Calculated properties

* Zr2O(01-11) slab [P-3m1, no. 164]: r2SCAN surface energy 1.61 J/m2